Computed values

monoclinic AuO2Sr (No. 12) by r2SCAN => ΔH_f -1.72 eV atom⁻¹
monoclinic C6Cl3F3 (No. 15) by PET-MAD-S 1.6 (machine-learned potential) (remark: doubtful: it includes the strain energy of another functional's geometry) => ΔH_f -0.56 eV atom⁻¹
tetragonal PdSSr (No. 109) by PBEsol => ΔH_f -1.26 eV atom⁻¹
trigonal CaMnNa2O8P2 (No. 164) by revTPSS (remark: doubtful: it includes the strain energy of another functional's geometry) => ΔH_f -2.32 eV atom⁻¹